{"formula": "the reaction Ir(C2H4)2(acac)* → Ir(C2H4)(acac)* + C2H4* on Ir(111) precovered with 15.5 Zn per nm²", "case": "1.61 nm² cell, acac: acetylacetonate", "xc": "rev-vdW-DF2", "remark": "this method missed its lab check on clean surfaces' barriers; it binds differently on the clean surface; the clean surface's value is doubtful", "energy of the transition state less that on the clean surface, both relative to the gas [eV]": 2.11}